First-principles data

Calculations on the (11-21) facet of Zr₃Ta₃Si₂B [P-62m, #189] with r²SCAN yield a γ_surf of 2.38 J/m^2.
With r²SCAN, we obtain for the (0001) facet of Zr₂Os₃Zn [P6₃/mmc, #194] a γ_surf of 2.16 J/m^2.